{"formula": "germanium triphosphide", "sg": "R-3m, #166", "xc": "r²SCAN+D4", "density [g/cm³]": 3.87, "energy above competing phases [meV/atom]": 22, "states at Fermi level [per eV per atom]": 0.20}
{"formula": "lanthanum gallium garnet", "sg": "Ia-3d, #230", "xc": "DFT (r2SCAN)", "energy of formation [eV/atom]": -2.75}
{"formula": "Ge2Si", "sg": "P42/ncm, #138", "xc": "DFT (r2SCAN)", "bulk modulus [GPa]": 75}
{"formula": "Ge2TeSe", "sg": "R-3m, #166", "xc": "DFT (r2SCAN)", "shear modulus [GPa]": 47, "Young's modulus [GPa]": 110}
{"formula": "Sr8As5Br", "sg": "I-4, #82", "xc": "HSE06 with spin-orbit coupling where it matters, over all directions", "mean electron mass [m_e]": 0.24}
{"formula": "BiTe4", "sg": "R-3m, #166", "xc": "rev-vdW-DF2", "net moment [μB/atom]": 0.00}
{"formula": "Cs6Rb2Pd", "sg": "Fm-3m, #225", "xc": "r²SCAN+rVV10", "spin polarisation of the current, negative for the minority spin [%]": 0.00, "root-mean-square Fermi velocity [10⁵ m/s]": 3.12, "lowest plasma frequency of any direction [eV]": 1.69, "resistivity times mean free path [10⁻¹⁶ Ω m²]": 59.0, "resistivity times mean free path, along the best axis [10⁻¹⁶ Ω m²]": 59.0, "resistivity times mean free path, along the worst axis [10⁻¹⁶ Ω m²]": 59.0}
{"formula": "TaVTc2", "sg": "Fm-3m", "case": "(111) surface", "xc": "DFT (r2SCAN)", "surface energy [J/m2]": 3.38}
{"formula": "CsRbZrTe3", "sg": "P21/c, #14", "xc": "DFT (r2SCAN)", "net moment [μB/atom]": 0.00}
{"formula": "RaPo", "sg": "Fm-3m", "xc": "r²SCAN+rVV10", "net moment [μB/atom]": 0.00}
{"formula": "Ho6ReO12", "sg": "R-3, #148", "xc": "DFT (r2SCAN)", "energy of formation [eV/atom]": -3.51}
{"formula": "AgPdAl2O4", "sg": "R-3m", "xc": "r²SCAN, from the Fermi surface", "mean plasma frequency [eV]": 2.78}
{"formula": "HfMo3O8", "sg": "P63mc, #186", "xc": "DFT (r2SCAN)", "bulk modulus [GPa]": 171}
{"formula": "LiW2O6", "sg": "P42/mnm", "xc": "DFT (r2SCAN)", "net moment [μB/atom]": 0.03}
{"formula": "Na2MgSnS4", "sg": "P2/m, #10", "xc": "hybrid DFT (HSE06)", "calculated band gap [eV]": 1.63}
{"formula": "Sr2HfO4", "sg": "Pbca", "case": "(001) surface", "xc": "DFT (r2SCAN)", "ionization energy [eV]": 4.29}
{"formula": "BaCu2Bi2", "sg": "I4/mmm, #139", "xc": "r²SCAN+rVV10", "net moment [μB/atom]": 0.00}
{"formula": "CoSc3O6", "sg": "R-3, #148", "xc": "r²SCAN+rVV10", "volume [Å³/atom]": 10.9}
{"formula": "Y4Cr2NbSbO14", "sg": "C2/m", "xc": "a learned potential, Reuss's bound at 300 K, on a structure that the potential relaxed and DFT didn't", "Reuss bulk modulus at 300 K by a learned potential [GPa]": 191.2}
{"formula": "Ag3In2O4", "sg": "R-3m", "xc": "DFT (r2SCAN)", "density [g/cm³]": 7.89, "energy above competing phases [meV/atom]": 46, "cohesive energy [eV/atom]": 3.81, "states at Fermi level [per eV per atom]": 0.06}
{"formula": "ZnSc4Ge3O4", "sg": "P-4m2, #115", "case": "(203) surface", "xc": "DFT-PBEsol", "surface energy [J/m2]": 1.01}
{"formula": "Cs4GaAlBi4", "sg": "Pnma, #62", "xc": "DD-r²SCANH with spin-orbit coupling", "excess of the least direct gap over the band gap by DD-r2SCANH [eV]": 0.00}
{"formula": "LiTi3Pt2O", "sg": "Fd-3m, #227", "xc": "DFT (r2SCAN)", "volume [Å³/atom]": 13.3}
{"formula": "LiCu2Si", "sg": "Fm-3m, #225", "xc": "r²SCAN, from the optical spectrum", "plasma energy of the free electrons [eV]": 7.76}